cubic IrYCa (space group F-43m, no. 216) by r²SCAN -> σ_abs/V for a small spherical nanoparticle in water at λ = 400–700 nm 22 μm²/μm³, σ_abs/V for a small spherical nanoparticle in water at λ = 700–1350 nm 4.5 μm²/μm³
tetragonal AgCu6Pt (space group P4/mmm, no. 123) by r²SCAN -> σ_abs/V for a small spherical nanoparticle in water at λ = 400–700 nm 22 μm²/μm³, σ_abs/V for a small spherical nanoparticle in water at λ = 700–1350 nm 3.3 μm²/μm³
tetragonal AlAg2MgSr (space group I-4m2, no. 119) by r²SCAN -> σ_abs/V for a small spherical nanoparticle in water at λ = 400–700 nm 30 μm²/μm³, σ_abs/V for a small spherical nanoparticle in water at λ = 700–1350 nm 2.8 μm²/μm³
orthorhombic LaSb2 (space group Cmce, no. 64) by r2SCAN+rVV10 -> σ_abs/V for a small spherical nanoparticle in water at λ = 400–700 nm 15 μm²/μm³, σ_abs/V for a small spherical nanoparticle in water at λ = 700–1350 nm 6.8 μm²/μm³
monoclinic Ag4Mg2Sr3 (space group C2/m, no. 12) by r²SCAN -> σ_abs/V for a small spherical nanoparticle in water at λ = 400–700 nm 39 μm²/μm³, σ_abs/V for a small spherical nanoparticle in water at λ = 700–1350 nm 4.5 μm²/μm³
Sr2Au3SnGe4 (space group P-4m2) by r²SCAN -> σ_abs/V for a small spherical nanoparticle in water at λ = 400–700 nm 17 μm²/μm³, σ_abs/V for a small spherical nanoparticle in water at λ = 700–1350 nm 5.8 μm²/μm³
tetragonal MoNbTi (space group I4mm, no. 107) by r²SCAN -> σ_abs/V for a small spherical nanoparticle in water at λ = 400–700 nm 11 μm²/μm³, σ_abs/V for a small spherical nanoparticle in water at λ = 700–1350 nm 4.3 μm²/μm³
tetragonal Ir4NiMo5 (space group P4/mmm, no. 123) by r²SCAN -> σ_abs/V for a small spherical nanoparticle in water at λ = 400–700 nm 8.2 μm²/μm³, σ_abs/V for a small spherical nanoparticle in water at λ = 700–1350 nm 3.1 μm²/μm³
Ni8Zn (space group I4/mmm) by r²SCAN -> σ_abs/V for a small spherical nanoparticle in water at λ = 400–700 nm 16 μm²/μm³, σ_abs/V for a small spherical nanoparticle in water at λ = 700–1350 nm 3.6 μm²/μm³
K2TlSeS (space group P21/m) by r2SCAN+rVV10 -> σ_abs/V for a small spherical nanoparticle in water at λ = 400–700 nm 8.6 μm²/μm³, σ_abs/V for a small spherical nanoparticle in water at λ = 700–1350 nm 14 μm²/μm³
hexagonal TlPdDy (space group P-62m, no. 189) by r²SCAN -> σ_abs/V for a small spherical nanoparticle in water at λ = 400–700 nm 15 μm²/μm³, σ_abs/V for a small spherical nanoparticle in water at λ = 700–1350 nm 6.0 μm²/μm³
Ti2RuAl (space group P4/mmm) by r²SCAN -> σ_abs/V for a small spherical nanoparticle in water at λ = 400–700 nm 10 μm²/μm³, σ_abs/V for a small spherical nanoparticle in water at λ = 700–1350 nm 3.7 μm²/μm³
orthorhombic Ga3PtSc2 (space group Pmm2, no. 25) by r²SCAN -> σ_abs/V for a small spherical nanoparticle in water at λ = 400–700 nm 16 μm²/μm³, σ_abs/V for a small spherical nanoparticle in water at λ = 700–1350 nm 4.9 μm²/μm³
tetragonal RhNiCaAs2 (space group P4/nmm, no. 129) by r²SCAN -> σ_abs/V for a small spherical nanoparticle in water at λ = 400–700 nm 22 μm²/μm³, σ_abs/V for a small spherical nanoparticle in water at λ = 700–1350 nm 6.1 μm²/μm³
tetragonal Ga7MgAc2 (space group P-4m2, no. 115) by r²SCAN -> σ_abs/V for a small spherical nanoparticle in water at λ = 400–700 nm 10 μm²/μm³, σ_abs/V for a small spherical nanoparticle in water at λ = 700–1350 nm 4.1 μm²/μm³
orthorhombic Pt3Ti (space group Pmmn, no. 59) by r²SCAN -> σ_abs/V for a small spherical nanoparticle in water at λ = 400–700 nm 7.0 μm²/μm³, σ_abs/V for a small spherical nanoparticle in water at λ = 700–1350 nm 3.3 μm²/μm³
trigonal V2CrSr3O9 (space group P-3m1, no. 164) by r2SCAN+U -> σ_abs/V for a small spherical nanoparticle in water at λ = 400–700 nm 7.6 μm²/μm³, σ_abs/V for a small spherical nanoparticle in water at λ = 700–1350 nm 2.3 μm²/μm³
HfZrAl6 (space group I4mm) by r²SCAN -> σ_abs/V for a small spherical nanoparticle in water at λ = 400–700 nm 11 μm²/μm³, σ_abs/V for a small spherical nanoparticle in water at λ = 700–1350 nm 3.9 μm²/μm³
orthorhombic PdRhCo (space group Cmcm, no. 63) by r²SCAN -> σ_abs/V for a small spherical nanoparticle in water at λ = 400–700 nm 9.9 μm²/μm³, σ_abs/V for a small spherical nanoparticle in water at λ = 700–1350 nm 2.8 μm²/μm³
Ba3Au3Zn8 (space group C2/m) by r²SCAN -> σ_abs/V for a small spherical nanoparticle in water at λ = 400–700 nm 22 μm²/μm³, σ_abs/V for a small spherical nanoparticle in water at λ = 700–1350 nm 4.8 μm²/μm³
Ca2Zn5Ga3 (space group Ibam) by r²SCAN -> σ_abs/V for a small spherical nanoparticle in water at λ = 400–700 nm 18 μm²/μm³, σ_abs/V for a small spherical nanoparticle in water at λ = 700–1350 nm 5.5 μm²/μm³
hexagonal ZnCuBa (space group P-6m2, no. 187) by r²SCAN -> σ_abs/V for a small spherical nanoparticle in water at λ = 400–700 nm 33 μm²/μm³, σ_abs/V for a small spherical nanoparticle in water at λ = 700–1350 nm 5.6 μm²/μm³
CuMnS2 (space group I-42d) by r²SCAN -> σ_abs/V for a small spherical nanoparticle in water at λ = 400–700 nm 7.7 μm²/μm³, σ_abs/V for a small spherical nanoparticle in water at λ = 700–1350 nm 30 μm²/μm³
Zr5Si2Bi2 (space group Cmce) by r²SCAN -> σ_abs/V for a small spherical nanoparticle in water at λ = 400–700 nm 14 μm²/μm³, σ_abs/V for a small spherical nanoparticle in water at λ = 700–1350 nm 5.8 μm²/μm³